DFT results

B2NP (R3m), +2% biaxial strain in the (0001) plane, other dimensions held | DFT (PBE) | calculated electronic band gap: 0.58 eV
rhombohedral barium titanate | GW (G0W0@PBE) | calculated electronic band gap: 4.25 eV; vs expt.: BaTiO3 (P4mm): band gap 3.3 eV (n-type)
Ti2ZrNbO8 (I-4m2, tetragonal) | DFT (r2SCAN) | calculated electronic band gap: 0.00 eV
Co2TiZrP2 (P-4m2, tetragonal) | DFT (r2SCAN) | calculated electronic band gap: 1.29 eV
C15 Mg2La | DFT (PBEsol) | calculated electronic band gap: 0.00 eV; vs expt.: band gap 0 eV (C15, a metal, no gap)
MoTa2O8 (Cmmm, orthorhombic) | DFT (PBE) | calculated electronic band gap: 0.00 eV
Ga2PN (P-4m2), at 8 GPa | DFT (PBE) | calculated electronic band gap: 0.00 eV
GaInCu2Se4 (I-4, tetragonal), +1.5% (001) biaxial strain | DFT (PBE) | calculated electronic band gap: 0.00 eV
2H-silicon carbide, starting from the wurtzite structure | rSCAN | calculated electronic band gap: 2.69 eV; vs expt.: band gap 3.3 eV (2H, 298 K, indirect, approximate)
YbMn2SbBi (P3m1, trigonal), ε_[0001] = -0.8%, uniaxial | DFT (PBEsol) (remark: 4f levels left out) | calculated electronic band gap: 0.00 eV
AlWNb (P-6m2, hexagonal) | WC | calculated electronic band gap: 0.00 eV
ThSbTe (P4/nmm, tetragonal), +2% (100) biaxial strain | DFT (r2SCAN) | calculated electronic band gap: 0.00 eV
AlIn2ScN4 (P-42m, tetragonal) | HSE03 | calculated electronic band gap: 2.22 eV
AgSrSBr (P4/nmm, tetragonal) | LAK | calculated electronic band gap: 1.62 eV
B4P2AsSb (Cm) | hybrid DFT (HSE06) | calculated electronic band gap: 1.20 eV
PtCo3Si4 (Amm2), +1.5% biaxial strain in the (010) plane, other dimensions held | DFT (PBE) | calculated electronic band gap: 0.00 eV
Nb2TaCN2 (C2, monoclinic) | DFT-LDA | calculated electronic band gap: 0.00 eV
rock-salt AgCl (Fm-3m), on the lattice of NaCl | GW (G0W0@PBE) | calculated electronic band gap: 2.21 eV; vs expt.: unstrained AgCl (Fm-3m): band gap 3.25 eV
Hf2N2O (C2/c, monoclinic), -1% (001) biaxial strain | DFT (r2SCAN) | calculated electronic band gap: 2.53 eV
InAlSe3 (R-3c), at 8 GPa | hybrid DFT (HSE06) | calculated electronic band gap: 1.08 eV
SnMgO2 (I4mm, tetragonal) | hybrid DFT (HSE06) | calculated electronic band gap: 2.90 eV
AlInO3 (R3c, rhombohedral) | r²SCAN+rVV10 | calculated electronic band gap: 3.07 eV
spinel zinc indate, -0.5% (001) biaxial strain | DFT (PBE) | calculated electronic band gap: 1.17 eV
HfSeTe (P-6m2, hexagonal), keeping the MoSeTe lattice | LDA+SOC | calculated electronic band gap: 0.00 eV
WMo2S4TeSe, sheet, +1.5% biaxial strain in its plane | DFT (PBE) | calculated electronic band gap: 1.41 eV
Zr2HfSn3O9 (Cmmm, orthorhombic) | HSE06@PBE | calculated electronic band gap: 2.66 eV
wurtzite lithium fluoride (P63mc, hexagonal), -2% (11-20) biaxial strain | GW (G0W0@PBE) | calculated electronic band gap: 12.03 eV; vs expt.: unstrained LiF (Fm-3m): band gap 14.0 eV (approximate value)
PtSrSb (P-6m2, hexagonal), keeping the BaPtSb lattice | DFT (PBEsol) | calculated electronic band gap: 0.00 eV
SnHfTe4, two-dimensional crystal | DFT (PBEsol) | calculated electronic band gap: 0.00 eV
SiSn (P-3m1, trigonal) | TPSS | calculated electronic band gap: 0.00 eV
AlScIn2O6 (P-6m2, hexagonal) | DFT (PBE) | calculated electronic band gap: 1.95 eV
SiO2 (Cmce), +1.5% uniaxial strain along [010] | HSE06@PBE | calculated electronic band gap: 7.17 eV; vs expt.: unstrained SiO2 (phase not stated): band gap 9.0 eV (300 K)